* LaY2LuO6 [Pm], neutral yttrium vacancy (VY) (4-fold site), 30-atom cell: HSE06+D3(BJ) calculated widest band gap in the vicinity of the Fermi level 3.446 eV, calculated energy separation between the highest filled and lowest empty states 0.000 eV, net spin magnetic moment per cell 3 Bohr magnetons, maximum local spin moment 0.649 Bohr magnetons
* antifluorite Mg2Pb: DFT (LDA) average DOS within approximately ±0.4 eV of the Fermi level 0.129 states/eV per atom
* ordered ZnS0.5Se0.25Te0.25 (010) surface [Cm], 10.1 Å film: Stillinger-Weber (force field) surface energy γ 0.93 J/m2
* Ti4Nb3Al9 [P4/mmm], neutral Ti-on-Nb antisite (site 1 of 2), 32-atom cell: DFT-PBEsol avg. 1NN radial relaxation around the defect (+ outward, − inward) -0.009 angstrom, largest displacement of a host atom 0.016 angstrom
* BaIn2Al2 [Imm2]: DFT-PBEsol average DOS within approximately ±0.4 eV of the Fermi level 0.295 states/eV per atom
* ordered As2Se1.5S1.5, atomically thin sheet: DFT (LDA) electron band mass 0.89 mₑ
* ordered In0.5Ga0.5S [P3m1], atomically thin sheet, 1 layer: PBE+D3(BJ) avg. NN distance r_NN 2.444 angstrom, z_max − z_min of the atomic positions 4.950 angstrom, unit-cell parameter a 3.721 angstrom
* Ti3WSi8 [C2]: DFT-PBE average DOS within approximately ±0.4 eV of the Fermi level 0.408 states/eV per atom
* Fe2PBr [P4mm], atomically thin sheet, 1 layer: rev-vdW-DF2 cleavage energy 0.50 J/m2
* CdMnCl4 [C2/m], atomically thin sheet, 1 layer: DFT-HSE06 ionisation energy 7.92 eV
* Ga3V3N8 [P-6], carbon dopant on a nitrogen site (C(N)) (next to 3 V), 1 in 16: AM05 (remark: doubtful) average DOS within approximately ±0.4 eV of the Fermi level 0.127 states/eV per atom
* FeCoTe2 [Imm2], (100) surface, 5.9 Å film: DFT-PBEsol average DOS within approximately ±0.2 eV of the Fermi level 0.802 states/eV per atom, spin polarization around the Fermi energy -9.96 %, maximum local spin moment 1.974 Bohr magnetons